Compound & Symmetry & Case & Method & Remark & Result \\
\hline
rutile SnO2 & - & V_O-Ga_Sn pair, charge +1, atom: Sn with 5 O at 1.97 to 2.04 Å, 2.3 Å from the defect & r2SCAN ΔSCF & such values missed their lab check, which had only other elements & Sn 3d core-level shift (CLS) referenced to the ideal bulk crystal 0.88 eV; Sn 3d initial-state CLS vs. defect-free bulk 0.97 eV; ΔE_B(Sn 3d) due to final-state effects (vs. the pristine host) -0.09 eV \\
wurtzite ZnO & P63mc & Ga on Zn's site next to Sn on Zn's site, charge +1, atom: Sn with 4 O at 2.12 to 2.47 Å, part of the defect & r2SCAN ΔSCF & such values missed their lab check, which had only other elements & Sn 3d XPS chemical shift vs. Sn on the Zn site (q = +2) -1.91 eV; initial-state term of ΔE_B(Sn 3d) (reference: Sn on the Zn site, defect charge +2) -1.44 eV; Sn 3d XPS shift due to final-state effects (referenced to tin substituting for zinc in the +2 charge state) -0.47 eV \\
monoclinic HfO2 & P21/c & Sn on Hf's site next to interstitial N, charge -1, on the O site with 3 Hf at 2.04 to 2.14 Å, atom: Sn with 1 N at 2.06 Å and 6 O at 2.07 to 2.29 Å, part of the defect & HSE06 ΔSCF on r2SCAN geometries & such values missed their lab check, which had only other elements & Sn 3d XPS chemical shift vs. Sn on the Hf site (q = 0) -0.39 eV \\
ZnGaInO4 & P2/m & V_Ga-Sn_Ga pair, Ga and Zn ordered in rows, charge -2, atom: Sn with 5 O at 1.95 to 2.07 Å, part of the defect & r2SCAN ΔSCF & such values missed their lab check, which had only other elements & Sn 3d XPS chemical shift vs. Sn on the Ga site (q = +1) -1.42 eV; initial-state term of ΔE_B(Sn 3d) (reference: Sn on the Ga site, defect charge +1) -1.43 eV; Sn 3d XPS shift due to final-state effects (referenced to tin substituting for gallium in the +1 charge state) 0.01 eV \\
amorphous Al2O3 layer on the SnO(001) substrate & - & Sn atom (bonded to 4 O at 2.13 to 2.23 Å and 1 Al at 2.96 Å; 1.9 Å into the SnO from the interface) in a stack & PBEsol ΔSCF on HSE06+D3(BJ) geometries & atoms' shifts narrowly missed their lab check; one small model of the interface & Sn 3d chemical shift from the average binding energy in the bulk-like region of the SnO -0.02 eV; initial-state contribution to the Sn 3d core-level shift relative to the mean line inside the SnO -0.20 eV; final-state part of the Sn 3d CLS (vs. SnO interior mean) 0.18 eV \\
zinc-blende Si0.5Ge0.5 & - & F_i-Sn_Ge pair, an ordered alloy, charge +1, atom: Sn with 1 F at 2.13 Å and 3 Si at 2.50 to 2.52 Å, part of the defect & PBEsol ΔSCF on r2SCAN geometries & such values missed their lab check, which had only other elements; the reference defect: metastable, as the same atoms form a lower defect; one k-point can split like atoms by about 0.3 eV & Sn 3d XPS chemical shift vs. Sn on the Ge site (q = 0) 0.87 eV \\
diamond cubic Si & Fd-3m & As on Si's site next to Sn on Si's site, charge +1, atom: Sn with 3 Si at 2.53 Å and 1 As at 2.61 Å, part of the defect & PBEsol ΔSCF on r2SCAN geometries & such values missed their lab check, which had only other elements; one k-point can split like atoms by about 0.3 eV & Sn 3d XPS chemical shift vs. Sn on the Si site (q = 0) 0.63 eV \\
alpha-SnO & - & point defect In_Sn, charge -1, atom: Sn with 4 O at 2.18 to 2.26 Å, 3.6 Å from the defect & HSE06 ΔSCF on r2SCAN geometries & such values missed their lab check, which had only other elements & Sn 3d core-level shift (CLS) referenced to the ideal bulk crystal -0.26 eV \\
diamond-cubic Ge & - & Sn_Ge-C_Ge pair, at the measured lattice, charge 0, atom: Sn with 1 C at 2.27 Å and 3 Ge at 2.62 Å, part of the defect & r2SCAN ΔSCF & such values missed their lab check, which had only other elements; one k-point can split like atoms by about 0.3 eV & Sn 3d XPS chemical shift vs. Sn on the Ge site (q = 0) 0.29 eV; initial-state term of ΔE_B(Sn 3d) (reference: Sn on the Ge site, defect charge 0) 0.24 eV; Sn 3d XPS shift due to final-state effects (referenced to tin substituting for germanium in the 0 charge state) 0.05 eV \\
low quartz (SiO2) & - & H_i-Sn_Si pair, charge +1, atom: Sn with 4 O at 1.89 to 2.09 Å, part of the defect & HSE06 ΔSCF on r2SCAN geometries & such values missed their lab check, which had only other elements & Sn 3d XPS chemical shift vs. Sn on the Si site (q = 0) 1.66 eV \\
α-Al2O3 & R-3c & Sn on Al's site, charge -1, atom: Sn with 6 O at 2.16 to 2.40 Å, part of the defect & HSE06 ΔSCF on r2SCAN geometries & such values missed their lab check, which had only other elements & Sn 3d XPS chemical shift vs. Sn on the Al site (q = +1) -3.01 eV \\
cubic In2O3 & - & O_i-Sn_In pair, charge +1, on the In site with 6 O at 2.13 to 2.23 Å, atom: Sn with 6 O at 2.02 to 2.15 Å, part of the defect & r2SCAN ΔSCF & such values missed their lab check, which had only other elements & Sn 3d XPS chemical shift vs. Sn on the In site (q = +1) -0.02 eV; initial-state term of ΔE_B(Sn 3d) (reference: Sn on the In site, defect charge +1) -0.02 eV; Sn 3d XPS shift due to final-state effects (referenced to tin substituting for indium in the +1 charge state) 0.00 eV \\
cubic diamond (C) & - & Sn_C-O_C pair, charge 0, atom: Sn with 1 O at 1.88 Å and 6 C at 1.90 to 2.49 Å, part of the defect & r2SCAN ΔSCF & such values missed their lab check, which had only other elements & Sn 3d XPS chemical shift vs. Sn on the C site (q = 0) 0.16 eV; initial-state term of ΔE_B(Sn 3d) (reference: Sn on the C site, defect charge 0) 0.06 eV; Sn 3d XPS shift due to final-state effects (referenced to tin substituting for carbon in the 0 charge state) 0.10 eV \\
β-Ga2O3 & - & Sn_Ga-N_O pair, charge 0, on the O site with 4 Ga at 1.87 to 2.07 Å and the Ga site with 6 O at 1.94 to 2.07 Å, atom: Sn with 5 O at 2.04 to 2.14 Å and 1 N at 2.06 Å, part of the defect & PBEsol ΔSCF on r2SCAN geometries & such values missed their lab check, which had only other elements & Sn 3d XPS chemical shift vs. Sn on the Ga site (q = +1) -0.80 eV \\